r²SCAN+rVV10 gives Sc₅Rh₄Si₆ (scandium rhodium silicide) (space group Immm, #71) a bulk modulus of 143 GPa. HSE06 gives Ruddlesden-Popper ZrBa₂O₄ (space group I4/mmm, #139) a lattice thermal conductivity in its best direction at 300 K by the Boltzmann equation in HSE06 of 3.52 W/(m K). DD-r²SCANH with spin-orbit coupling gives RbCu2TaTe4 (space group Ama2) an excess of the least direct gap over the band gap by DD-r2SCANH of 0.07 eV. r²SCAN gives Ti₄CuO₂ (titanium copper oxide) (space group P2₁/m, #11) (ISPIN = 1) a volume of 12.2 Å³ per atom.